{"compound": "hydroxylated α-cristobalite SiO2(101) (single silanols, 4.9 OH/nm²)", "system": "reaction Ge-O-H* + GaMe3 → Ge-O-GaMe2* + CH4 (next cycle's ligand exchange; following O-H* + GeCl4 → O-GeCl3* + HCl and then O-GeCl3* + H2O → O-GeCl2(OH)* + HCl and then O-GeCl2(OH)* + H2O → O-GeCl(OH)2* + HCl and then O-GeCl(OH)2* + H2O → O-Ge(OH)3* + HCl; the grafted Ge is bonded to one O of the surface), 1.63 nm² surface cell", "method": "HSE06-D3(BJ)//r2SCAN+rVV10 with a ωB97M-V cluster correction", "remark": "r2SCAN+rVV10 missed its lab check on barriers", "E(TS) − E(adsorbed reactants) [eV]": 0.92, "energy of the activated complex with the isolated reactants taken as zero [eV]": 0.05, "E(TS) − E(adsorbed products) [eV]": 1.65, "overall energy barrier including desorption (largest rise from any state to a subsequent one) [eV]": 0.92}
{"compound": "amorphous Si2N2O with 1.7 NH2, 3.4 OH and 3.4 NH per nm²", "system": "etch step (*N)(*O)2SiF + HF(g) → (*N)(*O)SiF2 + *OH (HF breaking the Si-O back bond), at the Si that starts bonded to F at 1.59, O at 1.62, O at 1.62 and N at 1.70 Å, whose 1.62 Å bond breaks, 1.18 nm² cell", "method": "HSE06-D3(BJ)//r2SCAN+rVV10", "remark": "r2SCAN+rVV10 missed its lab check on barriers; a higher saddle may lie on the way; its edge-sharing tetrahedra may be unusually reactive; one patch of a glass that a learned potential made; one site of one small amorphous model; the surface is metastable, as it has a lower form", "E(TS) − E(adsorbed reactants) [eV]": 1.20, "transition-state energy minus the sum of the isolated reactant energies [eV]": 0.45, "energy barrier for the reverse reaction [eV]": 0.76}
{"compound": "clean InP(001) (2×4) surface reconstructed with mixed dimers", "system": "reaction SbH3(g) → SbH2* + H* (dissociative adsorption; SbH2 goes to the In atom and H to the P atom) at the two atoms of one dimer (bare In and bare P), 2.77 nm² surface cell", "method": "r2SCAN+rVV10", "remark": "this method missed its lab check on barriers", "E(TS) − E(adsorbed reactants) [eV]": 0.74, "energy of the activated complex with the isolated reactants taken as zero [eV]": 0.20, "backward energy barrier [eV]": 1.47}
{"compound": "LaF3(0001) facet", "system": "ligand transfer F* + B(NMe2)3 → NMe2* + BF(NMe2)2, which hands NMe2 to a top La atom (originally bonded to 9 F), surface unit cell of 1.33 nm²", "method": "ωB97M-V//r2SCAN+rVV10", "remark": "r2SCAN+rVV10 missed its lab check on barriers; a higher saddle may lie on the way; a lower path may exist; other bonds change too", "forward activation barrier starting from the adsorbed reactant [eV]": 1.76, "relative energy of the transition state, with the separated reactants as zero [eV]": 0.88, "reverse reaction barrier with the products still adsorbed [eV]": 0.17, "overall barrier including desorption (largest rise from any state to a later one) [eV]": 2.07}